Relaxed structures from a DFT study of Cl on C's site at the Si core of the basal 30° Shockley partial in SiC (P63mc)

They can include metastable forms and reference structures, such as a clean host or a free molecule. Learned potentials proposed many of the starting structures, and made any amorphous part.

The defect in the dipole's cell (C447ClSi448, charge +1), relaxed in r2SCAN:
896
Lattice="19.1785 -20.1684 -0.681 18.2296 20.1684 0.7312 0 0 12.3107" pbc="T T T"
Si 11.867 0.264 0.045
Si 20.798 -2.197 0.126
C 15.392 -0.33 0.085
C 17.274 -17.955 0.194
Si 20.838 -17.333 0.197
C 20.887 -15.445 0.249
C 20.891 -5.352 0.239
Si 19.098 -4.731 0.226
C 19.042 -2.833 0.154
C 24.36 -2.796 0.152
Si 15.486 -2.219 0.191
C 15.554 -15.431 0.285
Si 19.116 -14.808 0.26
C 19.14 -12.914 0.29
C 24.5 -12.935 0.314
Si 15.587 -12.284 0.324
Si 20.926 -12.292 0.291
C 15.592 -10.402 0.324
C 20.929 -10.4 0.302
Si 17.369 -9.771 0.301
Si 22.713 -9.77 0.324
C 17.36 -7.879 0.282
C 22.698 -7.863 0.315
Si 15.58 -7.26 0.297
Si 20.915 -7.248 0.28
C 15.559 -5.375 0.269
C 26.243 -5.302 0.32
Si 13.779 -4.756 0.31
Si 24.461 -4.715 0.261
C 13.739 -2.863 0.274
Si 10.249 -2.319 0.336
C 13.806 -12.899 0.363
C 10.257 -10.389 0.426
C 26.287 -10.418 0.384
Si 12.037 -9.771 0.374
Si 28.078 -9.796 0.443
C 12.032 -7.891 0.355
Si 10.252 -7.284 0.416
Si 26.311 -7.241 0.441
C 10.249 -5.413 0.421
C 28.088 -7.908 0.452
Si 8.479 -4.784 0.496
C 8.486 -2.907 0.536
C 31.683 -5.351 0.608
Si 29.909 -4.715 0.57
C 29.963 -2.792 0.621
Si 8.667 0.246 0.592
C 3.222 -2.845 0.669
Si 5.001 -2.222 0.652
Si 31.812 -2.185 0.686
C 5.075 -0.329 0.75
C 31.897 -0.288 0.839
Si 3.329 0.312 0.779
Si 35.432 0.325 0.841
Si 30.177 0.386 0.89
C 3.426 2.2 0.875
Si 7.051 2.784 0.939
C 8.848 2.111 0.99
C 30.21 2.262 1.022
Si 33.748 2.852 0.962
C 7.09 4.679 0.997
Si 5.304 5.333 0.965
Si 7.112 7.851 1.041
Si 28.485 2.985 1.139
Si 10.698 5.291 1.123
Si 32.023 5.383 1.068
C 10.691 7.203 1.124
C 28.491 4.832 1.161
Si 26.71 5.429 1.236
C 26.709 7.301 1.229
Si 12.472 7.848 1.206
Si 28.488 7.91 1.17
C 12.467 9.747 1.217
Si 24.926 10.402 1.227
C 24.929 12.281 1.223
C 24.998 2.258 1.311
C 12.498 4.68 1.258
C 23.182 4.757 1.318
Si 16.074 5.35 1.327
Si 21.4 5.378 1.34
C 16.053 7.245 1.284
C 21.384 7.267 1.308
Si 17.826 7.877 1.304
Si 23.153 7.901 1.283
C 17.819 9.765 1.294
C 23.15 9.778 1.265
Si 14.248 10.386 1.264
Si 19.597 10.4 1.293
C 14.256 12.289 1.287
C 19.606 12.293 1.301
Si 12.469 12.91 1.263
Si 17.83 12.913 1.311
Si 23.159 12.91 1.27
C 17.857 14.804 1.344
C 23.175 14.791 1.302
Si 16.088 15.435 1.345
Si 21.413 15.431 1.339
Si 25.047 0.372 1.429
C 14.34 2.188 1.421
C 19.704 2.218 1.423
Si 12.522 2.784 1.353
Si 17.912 2.84 1.424
Si 23.215 2.875 1.366
C 17.864 4.727 1.356
C 16.141 17.334 1.406
Si 17.933 17.964 1.421
C 23.331 -0.285 1.518
Si 19.796 0.325 1.529
C 18.008 19.859 1.499
C 18.054 -0.321 1.57
Si 14.448 0.298 1.598
C 19.933 -17.96 1.723
Si 18.173 -17.326 1.741
C 16.388 -2.846 1.729
C 21.719 -2.819 1.689
Si 18.14 -2.209 1.682
Si 23.468 -2.16 1.68
C 12.661 -0.353 1.693
C 18.217 -15.439 1.794
Si 16.451 -14.801 1.824
Si 21.793 -14.819 1.798
C 21.814 -12.924 1.828
Si 18.253 -12.289 1.834
C 18.258 -10.401 1.839
Si 20.038 -9.77 1.837
C 14.693 -7.88 1.845
C 20.027 -7.872 1.822
Si 18.245 -7.254 1.814
C 18.221 -5.365 1.777
C 23.581 -5.327 1.817
Si 16.436 -4.74 1.79
Si 21.775 -4.722 1.772
Cl 27.232 -2.678 1.754
Si 12.825 -2.234 1.806
C 16.471 -12.911 1.854
Si 12.926 -12.27 1.912
Si 23.602 -12.306 1.851
C 12.927 -10.395 1.905
C 23.6 -10.417 1.868
Si 14.703 -9.769 1.865
Si 25.383 -9.784 1.915
C 25.348 -7.894 1.922
Si 12.912 -7.265 1.882
Si 23.592 -7.247 1.86
C 12.892 -5.379 1.865
Si 27.183 -5.421 1.942
Si 11.112 -4.758 1.943
Si 9.364 -9.771 1.973
C 9.362 -7.898 1.961
Si 7.589 -7.274 2.021
Si 28.924 -7.255 2.038
C 7.598 -5.401 2.045
C 11.065 -2.833 1.95
C 29.048 -5.333 2.082
Si 5.839 -4.75 2.106
Si 7.665 -2.26 2.118
Si 32.591 -4.733 2.172
C 5.877 -2.857 2.165
C 32.65 -2.822 2.242
Si 2.353 -2.209 2.219
Si 29.446 -2.049 2.226
C 7.827 -0.369 2.196
Si 34.456 -2.2 2.275
C 2.423 -0.315 2.296
Si 0.674 0.319 2.32
Si 6.027 0.285 2.279
Si 27.641 0.549 2.346
C 34.532 -0.304 2.371
Si 32.784 0.341 2.409
C 6.126 2.171 2.446
Si 4.346 2.817 2.431
C 29.322 -0.246 2.462
C 32.851 2.226 2.498
C 4.394 4.708 2.488
Si 9.78 2.724 2.62
Si 31.105 2.877 2.567
C 9.792 4.64 2.626
C 31.128 4.758 2.613
Si 8.001 5.303 2.56
C 8.008 7.212 2.586
C 27.626 2.361 2.702
Si 29.374 5.427 2.692
C 29.377 7.299 2.701
Si 9.794 7.84 2.654
C 9.79 9.741 2.682
Si 11.573 10.384 2.75
Si 25.854 2.927 2.82
C 25.83 4.793 2.794
Si 13.393 5.327 2.799
Si 24.053 5.403 2.841
C 13.376 7.227 2.761
C 18.721 7.256 2.85
C 24.044 7.284 2.819
Si 15.153 7.864 2.811
Si 20.492 7.887 2.845
Si 25.817 7.909 2.775
C 15.145 9.757 2.809
C 20.486 9.771 2.83
C 25.815 9.779 2.757
Si 16.926 10.393 2.831
Si 22.262 10.405 2.809
C 11.573 12.282 2.781
C 16.935 12.29 2.845
C 22.269 12.291 2.811
Si 15.156 12.91 2.836
Si 20.497 12.915 2.841
C 11.607 2.133 2.896
C 22.353 2.236 2.925
Si 15.235 2.824 2.948
Si 20.568 2.854 2.948
C 15.191 4.712 2.866
C 20.526 4.739 2.89
Si 18.741 5.364 2.888
C 15.186 14.807 2.87
C 20.52 14.801 2.873
Si 18.754 15.434 2.892
C 26.047 -0.239 2.991
Si 22.428 0.347 3.042
C 17.036 2.206 2.972
C 18.8 17.329 2.951
C 15.4 -0.335 3.128
C 20.692 -0.309 3.087
Si 17.143 0.312 3.084
C 19.042 -2.834 3.235
Si 20.799 -2.197 3.208
C 17.274 -17.955 3.272
Si 20.84 -17.334 3.274
C 20.888 -15.445 3.328
Si 19.117 -14.809 3.338
C 15.56 -5.376 3.343
C 20.891 -5.353 3.317
Si 19.098 -4.731 3.304
C 13.74 -2.868 3.331
C 24.431 -2.784 3.257
Si 15.486 -2.222 3.255
Si 11.789 0.254 3.294
C 15.555 -15.431 3.363
C 13.807 -12.9 3.44
C 19.14 -12.914 3.368
C 24.498 -12.932 3.392
Si 15.587 -12.284 3.4
Si 20.926 -12.293 3.368
C 15.592 -10.402 3.398
C 20.929 -10.401 3.379
Si 17.369 -9.772 3.378
Si 22.713 -9.772 3.4
C 12.033 -7.891 3.432
C 17.36 -7.879 3.358
C 22.699 -7.866 3.396
Si 15.581 -7.261 3.374
Si 20.915 -7.249 3.361
Si 26.304 -7.242 3.434
Si 13.78 -4.758 3.382
Si 24.475 -4.709 3.369
C 10.257 -10.387 3.504
C 26.287 -10.418 3.465
Si 12.037 -9.771 3.45
Si 28.076 -9.791 3.538
Si 10.252 -7.285 3.484
C 10.247 -5.416 3.491
C 26.233 -5.314 3.518
Si 26.101 -2.026 3.508
C 28.083 -7.897 3.588
Si 8.476 -4.79 3.584
Si 29.924 -4.725 3.64
C 8.474 -2.918 3.646
Si 10.227 -2.317 3.597
C 31.694 -5.357 3.693
C 3.223 -2.845 3.741
Si 5.002 -2.222 3.721
C 30.003 -2.808 3.76
Si 31.826 -2.181 3.818
C 5.084 -0.329 3.794
Si 3.333 0.311 3.837
Si 8.593 0.261 3.841
C 31.882 -0.286 3.947
Si 35.435 0.325 3.922
Si 30.139 0.39 4.035
C 3.429 2.2 3.95
Si 7.037 2.799 4.024
Si 33.749 2.853 4.043
Si 5.3 5.338 4.044
C 8.812 2.135 4.086
C 30.216 2.26 4.114
C 7.082 4.69 4.076
Si 32.024 5.383 4.147
Si 7.111 7.851 4.12
C 10.217 -0.508 4.159
Si 28.48 2.937 4.229
C 28.487 4.806 4.241
Si 10.699 5.291 4.197
C 10.692 7.203 4.202
Si 28.488 7.913 4.248
C 12.503 4.685 4.33
Si 26.714 5.424 4.315
C 26.71 7.298 4.306
Si 12.473 7.846 4.286
C 12.468 9.745 4.299
C 23.15 9.778 4.342
Si 14.25 10.385 4.342
Si 24.926 10.403 4.303
C 24.93 12.283 4.299
Si 12.475 12.907 4.328
Si 23.16 12.91 4.345
C 24.995 2.276 4.385
Si 12.535 2.794 4.425
Si 23.214 2.879 4.442
C 17.863 4.726 4.434
C 23.181 4.76 4.395
Si 16.073 5.348 4.405
Si 21.4 5.379 4.417
C 16.052 7.244 4.362
C 21.384 7.268 4.385
Si 17.826 7.877 4.382
Si 23.153 7.901 4.359
C 17.819 9.765 4.371
Si 19.597 10.4 4.371
C 14.259 12.287 4.366
C 19.606 12.292 4.379
Si 17.831 12.913 4.39
C 17.859 14.804 4.423
C 23.176 14.792 4.375
Si 16.09 15.434 4.425
Si 21.413 15.431 4.415
Si 25.088 0.404 4.509
C 14.356 2.19 4.492
C 19.7 2.218 4.502
Si 17.909 2.838 4.502
C 16.143 17.333 4.488
Si 17.934 17.963 4.501
C 23.353 -0.282 4.581
Si 19.785 0.324 4.608
C 18.01 19.859 4.579
C 12.845 -0.368 4.749
C 18.035 -0.319 4.651
Si 14.533 0.297 4.66
C 19.936 -17.961 4.801
Si 18.174 -17.327 4.82
C 16.377 -2.843 4.808
C 21.72 -2.822 4.765
Si 18.133 -2.209 4.76
Si 23.471 -2.17 4.772
C 18.217 -15.439 4.873
Si 16.451 -14.801 4.903
Si 21.791 -14.813 4.877
C 16.471 -12.91 4.932
C 21.816 -12.917 4.906
Si 18.253 -12.289 4.912
Si 23.606 -12.3 4.929
C 18.258 -10.401 4.916
C 23.607 -10.404 4.947
Si 14.707 -9.775 4.943
Si 20.038 -9.77 4.915
C 14.704 -7.893 4.922
C 20.025 -7.873 4.901
Si 18.243 -7.254 4.892
Si 23.605 -7.245 4.934
C 12.926 -5.419 4.942
C 18.217 -5.364 4.855
C 23.569 -5.338 4.896
Si 16.431 -4.738 4.868
Si 21.774 -4.727 4.851
C 27.207 -2.724 4.899
Si 12.87 -2.261 4.879
Si 12.926 -12.269 4.99
C 12.928 -10.394 4.983
Si 25.393 -9.769 4.995
C 9.365 -7.889 5.039
C 25.388 -7.869 4.998
Si 12.929 -7.285 4.959
Si 11.152 -4.837 5.017
Si 27.179 -4.678 4.989
C 11.165 -3.009 5.019
Si 9.366 -9.767 5.052
Si 7.588 -7.276 5.101
Si 28.968 -7.244 5.118
C 7.59 -5.405 5.125
C 28.976 -5.316 5.137
Si 5.83 -4.756 5.184
C 5.844 -2.871 5.245
Si 7.602 -2.252 5.199
Si 32.599 -4.737 5.253
C 32.668 -2.833 5.335
Si 2.361 -2.209 5.297
Si 29.046 -2.124 5.255
C 7.615 -0.36 5.296
Si 34.461 -2.2 5.36
C 2.442 -0.314 5.373
C 34.539 -0.304 5.449
Si 0.682 0.318 5.398
Si 5.93 0.302 5.37
C 29.172 -0.246 5.519
Si 32.794 0.34 5.486
C 6.102 2.186 5.526
Si 4.335 2.83 5.512
C 32.855 2.227 5.578
Si 31.108 2.879 5.648
C 4.388 4.717 5.567
Si 8.003 5.304 5.637
Si 9.799 2.737 5.687
C 9.797 4.647 5.703
C 31.13 4.76 5.692
C 8.009 7.213 5.665
Si 9.795 7.836 5.735
C 27.592 2.379 5.775
Si 29.375 5.428 5.761
C 13.375 7.225 5.841
C 29.378 7.3 5.775
C 9.792 9.736 5.766
C 25.816 9.782 5.834
Si 11.57 10.383 5.827
C 10.243 -0.517 5.899
Si 25.838 2.944 5.896
C 15.189 4.712 5.947
C 25.822 4.806 5.873
Si 13.392 5.323 5.881
Si 24.049 5.409 5.919
C 18.721 7.256 5.927
C 24.042 7.289 5.896
Si 15.153 7.863 5.89
Si 20.492 7.888 5.922
Si 25.817 7.911 5.851
C 15.146 9.757 5.887
C 20.487 9.772 5.907
Si 16.926 10.392 5.909
Si 22.262 10.405 5.886
C 11.575 12.296 5.859
C 16.937 12.289 5.924
C 22.27 12.293 5.889
Si 15.158 12.909 5.913
Si 20.498 12.915 5.918
C 25.948 -0.284 6.033
C 11.637 2.152 5.955
C 22.355 2.236 6
Si 15.231 2.823 6.029
Si 20.57 2.854 6.024
C 20.526 4.739 5.967
Si 18.742 5.364 5.965
C 15.191 14.804 5.95
C 20.522 14.802 5.951
Si 18.756 15.435 5.971
C 18.804 17.33 6.03
Si 22.439 0.345 6.107
Si 27.592 0.565 6.137
C 17.032 2.207 6.054
C 15.39 -0.331 6.239
C 20.697 -0.309 6.158
Si 11.867 0.264 6.2
Si 17.137 0.313 6.182
C 19.042 -2.834 6.309
C 24.428 -2.8 6.333
Si 15.484 -2.219 6.345
Si 20.8 -2.198 6.283
C 17.275 -17.955 6.351
Si 20.839 -17.332 6.353
C 15.555 -15.431 6.442
C 20.888 -15.443 6.406
Si 19.117 -14.808 6.416
C 19.141 -12.913 6.446
Si 20.927 -12.291 6.446
C 17.359 -7.879 6.437
Si 20.916 -7.249 6.437
C 15.558 -5.376 6.424
C 20.888 -5.355 6.395
Si 19.096 -4.731 6.382
Si 24.47 -4.708 6.429
C 13.738 -2.863 6.429
Si 26.202 -2.137 6.37
C 13.806 -12.899 6.519
C 24.502 -12.931 6.47
Si 15.587 -12.284 6.48
C 15.592 -10.402 6.479
C 20.931 -10.399 6.457
C 26.29 -10.412 6.543
Si 12.037 -9.771 6.53
Si 17.369 -9.772 6.456
Si 22.714 -9.767 6.478
C 12.032 -7.891 6.51
C 22.703 -7.864 6.471
Si 15.58 -7.26 6.452
Si 26.281 -7.228 6.542
C 26.28 -5.301 6.523
Si 13.778 -4.756 6.465
Si 10.248 -2.319 6.492
C 10.257 -10.388 6.581
Si 28.072 -9.778 6.608
C 28.068 -7.859 6.64
Si 10.253 -7.283 6.572
C 10.249 -5.413 6.576
Si 8.479 -4.784 6.651
Si 29.9 -4.704 6.71
C 8.486 -2.907 6.691
Si 8.667 0.246 6.747
C 31.677 -5.35 6.764
C 3.223 -2.846 6.825
C 29.946 -2.797 6.776
Si 5.001 -2.222 6.808
Si 31.768 -2.188 6.863
C 5.075 -0.329 6.906
Si 3.329 0.312 6.935
C 31.886 -0.292 7
Si 35.433 0.324 7.001
C 3.427 2.201 7.031
Si 30.154 0.357 7.076
C 8.848 2.111 7.145
Si 7.051 2.784 7.095
Si 33.749 2.852 7.121
Si 5.304 5.335 7.121
C 30.205 2.25 7.183
C 7.09 4.68 7.153
Si 32.023 5.383 7.226
Si 7.114 7.854 7.197
Si 28.484 2.983 7.296
C 28.491 4.833 7.316
Si 10.698 5.291 7.279
C 10.693 7.203 7.283
Si 28.489 7.911 7.326
C 12.498 4.68 7.414
Si 26.711 5.432 7.391
C 16.053 7.245 7.44
C 26.709 7.304 7.384
Si 12.473 7.848 7.364
Si 23.152 7.902 7.437
C 12.467 9.75 7.375
C 17.82 9.765 7.449
C 23.15 9.779 7.42
Si 14.25 10.387 7.42
Si 19.597 10.4 7.448
Si 24.926 10.403 7.382
C 14.257 12.29 7.443
C 24.929 12.281 7.378
Si 12.476 12.917 7.41
Si 23.16 12.91 7.425
C 24.994 2.261 7.459
Si 12.522 2.784 7.509
Si 23.215 2.876 7.519
C 17.864 4.727 7.511
C 23.181 4.759 7.473
Si 16.074 5.35 7.482
Si 21.4 5.379 7.494
C 21.383 7.268 7.463
Si 17.827 7.877 7.46
C 19.606 12.292 7.457
Si 17.831 12.913 7.467
C 17.859 14.804 7.501
C 23.176 14.791 7.457
Si 16.09 15.435 7.504
Si 21.413 15.431 7.495
Si 25.058 0.366 7.574
C 14.339 2.188 7.576
C 19.701 2.219 7.577
Si 17.911 2.84 7.578
C 16.145 17.333 7.57
Si 17.934 17.964 7.581
C 18.05 -0.321 7.724
C 23.333 -0.292 7.668
Si 19.792 0.325 7.681
C 18.009 19.859 7.656
C 21.718 -2.822 7.841
Si 18.136 -2.21 7.834
Si 23.48 -2.179 7.828
C 12.661 -0.353 7.848
Si 14.447 0.298 7.753
C 19.934 -17.959 7.878
Si 18.174 -17.326 7.897
C 18.217 -15.438 7.95
C 18.218 -5.366 7.931
Si 16.435 -4.74 7.945
Si 21.773 -4.724 7.925
C 16.385 -2.847 7.883
Si 16.452 -14.8 7.98
Si 21.795 -14.816 7.954
C 16.472 -12.91 8.009
C 21.819 -12.918 7.984
Si 18.254 -12.288 7.989
Si 23.608 -12.297 8.006
C 18.259 -10.401 7.994
C 23.61 -10.4 8.024
Si 14.702 -9.769 8.021
Si 20.038 -9.77 7.992
C 14.693 -7.88 8
C 20.026 -7.873 7.977
Si 12.912 -7.264 8.037
Si 18.244 -7.255 7.969
Si 23.596 -7.24 8.015
C 12.892 -5.379 8.021
C 23.575 -5.336 7.971
C 27.212 -2.724 7.958
Si 12.825 -2.234 7.961
Si 12.925 -12.269 8.068
C 12.927 -10.395 8.06
Si 9.364 -9.771 8.129
Si 25.395 -9.766 8.07
C 9.362 -7.897 8.116
C 25.387 -7.851 8.078
Si 11.112 -4.757 8.098
Si 27.189 -4.675 8.064
C 11.065 -2.833 8.105
Si 7.59 -7.274 8.177
Si 28.964 -7.232 8.195
C 7.598 -5.401 8.2
C 28.977 -5.315 8.218
Si 5.84 -4.75 8.262
Si 32.585 -4.726 8.326
C 5.877 -2.857 8.32
Si 7.666 -2.26 8.273
Si 29.058 -2.155 8.312
C 32.637 -2.824 8.397
Si 2.354 -2.209 8.375
Si 34.442 -2.2 8.431
C 7.827 -0.369 8.351
Si 6.027 0.286 8.434
C 2.424 -0.315 8.452
C 34.526 -0.304 8.527
Si 0.675 0.32 8.476
Si 27.631 0.561 8.495
C 29.269 -0.286 8.613
Si 32.773 0.335 8.563
C 6.126 2.172 8.601
Si 4.346 2.818 8.587
C 4.395 4.71 8.644
C 32.849 2.223 8.654
Si 31.1 2.871 8.722
Si 8.001 5.304 8.716
C 8.009 7.215 8.741
Si 9.78 2.723 8.775
C 9.791 4.639 8.781
C 31.127 4.756 8.769
Si 29.373 5.426 8.847
Si 9.794 7.842 8.809
C 9.789 9.75 8.837
C 27.617 2.375 8.857
C 25.827 4.802 8.946
C 13.377 7.228 8.917
C 29.377 7.299 8.857
Si 25.817 7.91 8.93
C 25.815 9.78 8.913
Si 11.57 10.388 8.904
C 11.571 12.3 8.934
Si 25.85 2.938 8.965
C 15.191 4.712 9.022
C 20.524 4.74 9.045
Si 13.394 5.327 8.955
Si 18.741 5.364 9.043
Si 24.051 5.407 8.995
C 18.721 7.257 9.005
C 24.043 7.287 8.974
Si 15.154 7.865 8.967
Si 20.491 7.888 9
C 15.146 9.758 8.965
C 20.487 9.772 8.985
Si 16.926 10.394 8.986
Si 22.262 10.405 8.964
C 16.935 12.291 9.001
C 22.269 12.291 8.967
Si 15.156 12.912 8.991
Si 20.498 12.915 8.996
C 15.181 14.808 9.026
C 20.521 14.801 9.029
Si 18.755 15.434 9.048
C 26.039 -0.234 9.123
C 11.606 2.133 9.051
C 17.035 2.206 9.127
C 22.349 2.238 9.076
Si 15.235 2.824 9.104
Si 20.567 2.855 9.101
C 18.803 17.329 9.107
C 20.686 -0.309 9.237
Si 17.142 0.312 9.239
Si 22.422 0.347 9.182
C 15.4 -0.335 9.284
C 17.274 -17.955 9.426
Si 20.84 -17.333 9.429
C 19.035 -2.835 9.386
C 24.432 -2.785 9.401
Si 15.485 -2.223 9.41
Si 20.788 -2.198 9.351
Si 26.211 -2.105 9.373
Si 11.79 0.254 9.449
C 15.555 -15.43 9.518
C 20.889 -15.443 9.483
Si 19.117 -14.808 9.493
C 19.141 -12.913 9.523
C 24.5 -12.927 9.547
Si 20.927 -12.291 9.524
C 20.93 -10.4 9.534
Si 17.369 -9.771 9.533
C 17.359 -7.879 9.513
C 22.701 -7.865 9.549
Si 15.58 -7.261 9.529
Si 20.915 -7.25 9.514
C 15.559 -5.376 9.499
C 20.886 -5.355 9.469
Si 13.779 -4.758 9.538
Si 19.094 -4.732 9.458
Si 24.471 -4.703 9.507
C 13.739 -2.868 9.486
C 13.807 -12.899 9.595
Si 15.587 -12.284 9.555
C 15.592 -10.402 9.554
C 26.289 -10.41 9.618
Si 12.037 -9.771 9.606
Si 22.714 -9.768 9.557
C 12.033 -7.891 9.587
Si 10.252 -7.285 9.64
Si 26.279 -7.226 9.636
C 10.247 -5.416 9.646
C 26.277 -5.3 9.591
C 10.256 -10.387 9.659
Si 28.072 -9.777 9.687
C 28.067 -7.857 9.713
Si 8.476 -4.79 9.74
C 31.672 -5.349 9.842
Si 29.893 -4.704 9.797
C 8.474 -2.918 9.802
Si 10.227 -2.317 9.753
C 3.224 -2.845 9.896
C 29.934 -2.799 9.868
Si 5.003 -2.222 9.877
Si 31.757 -2.184 9.938
C 5.085 -0.328 9.949
Si 3.333 0.311 9.992
Si 8.593 0.261 9.997
C 31.863 -0.289 10.094
Si 35.434 0.325 10.074
C 3.429 2.2 10.105
Si 30.112 0.365 10.156
C 8.812 2.135 10.241
Si 7.036 2.8 10.179
Si 33.749 2.853 10.194
C 7.082 4.69 10.231
Si 5.301 5.34 10.199
C 10.217 -0.508 10.315
C 30.207 2.247 10.264
Si 32.024 5.383 10.3
Si 7.113 7.854 10.274
Si 28.477 2.936 10.379
C 28.486 4.806 10.398
Si 10.7 5.29 10.351
C 10.694 7.202 10.354
Si 12.473 7.848 10.439
Si 28.487 7.912 10.404
C 24.988 2.291 10.527
C 12.504 4.684 10.485
C 23.178 4.764 10.549
Si 26.712 5.424 10.469
C 16.052 7.245 10.518
C 21.383 7.269 10.541
C 26.709 7.299 10.462
Si 17.826 7.877 10.538
Si 23.152 7.902 10.515
C 12.467 9.75 10.451
C 17.819 9.766 10.527
C 23.15 9.779 10.498
Si 14.249 10.387 10.497
Si 19.597 10.4 10.526
Si 24.926 10.403 10.459
C 14.256 12.291 10.519
C 19.606 12.292 10.535
C 24.93 12.283 10.455
Si 12.475 12.917 10.489
Si 17.83 12.914 10.545
Si 23.16 12.91 10.501
C 23.176 14.792 10.53
Si 25.072 0.424 10.597
C 14.356 2.19 10.648
Si 12.535 2.794 10.58
Si 23.21 2.885 10.591
C 17.863 4.726 10.59
Si 16.073 5.349 10.56
Si 21.398 5.382 10.571
C 17.857 14.804 10.577
Si 16.088 15.435 10.578
Si 21.414 15.431 10.57
C 16.141 17.333 10.639
C 23.343 -0.276 10.721
C 19.701 2.218 10.657
Si 17.909 2.838 10.657
Si 17.932 17.964 10.655
C 18.009 19.859 10.733
C 18.035 -0.319 10.806
Si 14.533 0.297 10.815
Si 19.784 0.324 10.761
C 21.699 -2.823 10.908
Si 18.132 -2.209 10.914
Si 23.434 -2.164 10.862
C 12.845 -0.368 10.905
C 19.936 -17.961 10.955
Si 18.174 -17.327 10.974
C 18.217 -15.439 11.027
Si 21.791 -14.813 11.032
Si 18.242 -7.254 11.047
C 18.217 -5.364 11.01
C 23.568 -5.338 11.04
Si 16.431 -4.738 11.024
Si 21.77 -4.728 10.999
C 16.377 -2.843 10.963
C 27.191 -2.72 11.028
Si 12.87 -2.261 11.035
Si 16.451 -14.801 11.057
C 16.471 -12.91 11.087
C 21.816 -12.917 11.062
Si 12.926 -12.269 11.144
Si 18.253 -12.289 11.067
Si 23.606 -12.299 11.085
C 12.928 -10.394 11.138
C 18.258 -10.401 11.071
C 23.607 -10.403 11.103
Si 14.707 -9.775 11.098
Si 20.037 -9.77 11.07
Si 25.392 -9.766 11.148
C 14.704 -7.893 11.078
C 20.025 -7.872 11.055
Si 12.929 -7.285 11.115
Si 23.602 -7.245 11.092
C 12.926 -5.418 11.098
Si 27.17 -4.676 11.141
Si 9.366 -9.767 11.207
C 9.365 -7.89 11.195
C 25.386 -7.861 11.16
Si 11.152 -4.837 11.172
C 11.166 -3.009 11.175
Si 7.588 -7.276 11.256
Si 28.966 -7.243 11.272
C 7.59 -5.405 11.281
C 28.967 -5.311 11.306
Si 5.83 -4.756 11.34
Si 32.591 -4.734 11.4
C 5.845 -2.871 11.4
Si 7.603 -2.252 11.355
Si 29.032 -2.125 11.385
C 32.652 -2.831 11.46
Si 2.36 -2.209 11.452
Si 34.453 -2.2 11.502
C 7.615 -0.36 11.452
C 2.441 -0.314 11.528
Si 5.93 0.302 11.525
C 34.536 -0.304 11.599
Si 0.682 0.318 11.552
Si 32.791 0.341 11.623
C 29.167 -0.249 11.677
C 6.102 2.186 11.681
C 32.853 2.227 11.729
Si 4.335 2.83 11.667
C 4.388 4.717 11.721
Si 9.799 2.737 11.842
Si 31.107 2.88 11.789
C 31.13 4.76 11.844
Si 8.003 5.304 11.792
C 8.009 7.213 11.818
C 27.59 2.374 11.933
C 9.797 4.647 11.857
Si 29.374 5.428 11.915
C 29.378 7.3 11.931
Si 9.796 7.834 11.883
C 9.793 9.733 11.907
Si 25.834 2.94 12.046
C 25.821 4.802 12.028
Si 13.392 5.323 12.035
C 13.375 7.225 11.995
Si 15.153 7.864 12.045
Si 25.817 7.91 12.007
C 15.145 9.758 12.042
C 25.816 9.781 11.99
Si 11.569 10.384 11.982
Si 22.262 10.405 12.042
C 11.573 12.299 12.01
C 22.27 12.293 12.044
Si 25.959 -2.013 12.141
C 10.244 -0.517 12.054
C 11.637 2.151 12.11
C 15.189 4.712 12.103
C 20.527 4.739 12.123
Si 18.742 5.364 12.121
Si 24.048 5.408 12.073
C 18.721 7.256 12.083
C 24.042 7.288 12.052
Si 20.492 7.888 12.078
C 20.487 9.772 12.063
Si 16.926 10.393 12.064
C 16.934 12.29 12.078
Si 15.155 12.911 12.069
Si 20.498 12.916 12.074
C 15.185 14.806 12.101
C 20.521 14.802 12.106
Si 18.755 15.435 12.125
C 25.912 -0.214 12.153
C 17.033 2.207 12.209
C 22.357 2.238 12.155
Si 15.232 2.823 12.184
Si 20.57 2.854 12.18
C 18.803 17.331 12.183
C 20.699 -0.308 12.313
Si 17.138 0.313 12.338
Si 22.438 0.349 12.255
Si 27.593 0.562 12.283
